First-principles data

r²SCAN+rVV10//rev-vdW-DF2 predicts that the reaction Ta((CH3)3CN)(N(CH3)2)2(NH2)* → Ta((CH3)3CN)(HN(CH3)2)(N(CH3)2)(NH)* on N-terminated ε-TaN(10-11) (remark: the same calculation in rev-vdW-DF2 missed its lab check) has a transition-state energy relative to the adsorbed reactant of 0.95 eV.
optB88-vdW//rev-vdW-DF2 predicts that the surface reaction MoCl$_5$_ads → MoCl$_4$_ads + Cl_ads on Mo(110) with 14.3 × 10¹⁴ cm⁻² of preadsorbed Zn (supercell area of 1.12 nm²) (remark: the same calculation in rev-vdW-DF2 missed its lab check on clean surfaces' barriers) has a transition-state energy relative to the adsorbed reactant of 0.12 eV and a transition-state energy referenced to the vapor-phase reactant of -2.75 eV.
RPBE//rev-vdW-DF2 predicts that CH$_3$CH$_2$OH* → CH$_2$CH$_2$OH* + H* on ethylbenzene-precovered Ru(0001) (1.3 molecules/nm²) (1.59 nm² cell, PhEt: ethylbenzene) (remark: the reactant is unbound in this method, so this means little) has a transition-state energy relative to the adsorbed reactant of 1.38 eV.
rev-vdW-DF2 predicts that splitting of chemisorbed CoI$_2$ into adsorbed CoI and an iodine adatom on Si-terminated CoSi$_2$(111) (remark: this method missed its lab check) has a transition-state energy relative to the adsorbed reactant of 0.37 eV.